Computed values

r²SCAN+rVV10 predicts that monoclinic SbTeSe (space group C2/m, monoclinic) has a mean atoms-in-molecules (AIM) basin volume for Sb of 24.0 Å^3, a mean atoms-in-molecules (AIM) basin volume for Te of 36.0 Å^3 and a mean atoms-in-molecules (AIM) basin volume for Se of 31.5 Å^3. r²SCAN predicts that rhombohedral Hf3Zr3Al2 (space group R32, rhombohedral) has a mean atoms-in-molecules (AIM) basin volume for Hf of 20.7 Å^3, a mean atoms-in-molecules (AIM) basin volume for Zr of 18.9 Å^3 and a mean atoms-in-molecules (AIM) basin volume for Al of 24.2 Å^3. r²SCAN predicts that Zn3TeO6 (space group P21/c) has a mean atoms-in-molecules (AIM) basin volume for Zn of 9.2 Å^3, a mean atoms-in-molecules (AIM) basin volume for Te of 8.4 Å^3 and a mean atoms-in-molecules (AIM) basin volume for O of 11.6 Å^3. r²SCAN+U gives cubic K2NaCo(NO2)6 (space group Fm-3, cubic) a mean atoms-in-molecules (AIM) basin volume for K of 18.7 Å^3, a mean atoms-in-molecules (AIM) basin volume for Na of 9.1 Å^3, a mean atoms-in-molecules (AIM) basin volume for Co of 7.9 Å^3, a mean atoms-in-molecules (AIM) basin volume for N of 6.8 Å^3 and a mean atoms-in-molecules (AIM) basin volume for O of 14.1 Å^3. r²SCAN gives Sc6Mg2CN (space group Fm-3m) a mean atoms-in-molecules (AIM) basin volume for Sc of 14.8 Å^3, a mean atoms-in-molecules (AIM) basin volume for Mg of 32.5 Å^3, a mean atoms-in-molecules (AIM) basin volume for C of 19.8 Å^3 and a mean atoms-in-molecules (AIM) basin volume for N of 16.3 Å^3. r²SCAN+rVV10 predicts that monoclinic Rb2CeI6 (space group P21/c, monoclinic) has a mean atoms-in-molecules (AIM) basin volume for Rb of 30.0 Å^3, a mean atoms-in-molecules (AIM) basin volume for Ce of 20.2 Å^3 and a mean atoms-in-molecules (AIM) basin volume for I of 53.0 Å^3. r²SCAN predicts that cubic ZrOSe (space group P213, cubic) has a mean atoms-in-molecules (AIM) basin volume for Zr of 11.7 Å^3, a mean atoms-in-molecules (AIM) basin volume for O of 12.3 Å^3 and a mean atoms-in-molecules (AIM) basin volume for Se of 26.0 Å^3. r²SCAN predicts that orthorhombic Ba4PdTaO8 (space group Cmmm, orthorhombic) has a mean atoms-in-molecules (AIM) basin volume for Ba of 23.5 Å^3, a mean atoms-in-molecules (AIM) basin volume for Pd of 12.1 Å^3, a mean atoms-in-molecules (AIM) basin volume for Ta of 8.8 Å^3 and a mean atoms-in-molecules (AIM) basin volume for O of 13.8 Å^3. r²SCAN predicts that tetragonal Tm2CdGe2 (space group P4/mbm, tetragonal) has a mean atoms-in-molecules (AIM) basin volume for Tm of 16.6 Å^3, a mean atoms-in-molecules (AIM) basin volume for Cd of 24.5 Å^3 and a mean atoms-in-molecules (AIM) basin volume for Ge of 24.5 Å^3. r²SCAN predicts that orthorhombic Nb5Ru6Sn (space group Immm, orthorhombic) has a mean atoms-in-molecules (AIM) basin volume for Nb of 13.3 Å^3, a mean atoms-in-molecules (AIM) basin volume for Ru of 18.1 Å^3 and a mean atoms-in-molecules (AIM) basin volume for Sn of 15.3 Å^3. r²SCAN gives rhombohedral Na6PdP2 (space group R-3m, rhombohedral) a mean atoms-in-molecules (AIM) basin volume for Na of 10.7 Å^3, a mean atoms-in-molecules (AIM) basin volume for Pd of 34.9 Å^3 and a mean atoms-in-molecules (AIM) basin volume for P of 46.5 Å^3. r²SCAN predicts that orthorhombic FeAsS (space group Pmn21, orthorhombic) has a mean atoms-in-molecules (AIM) basin volume for Fe of 10.0 Å^3, a mean atoms-in-molecules (AIM) basin volume for As of 17.1 Å^3 and a mean atoms-in-molecules (AIM) basin volume for S of 17.1 Å^3.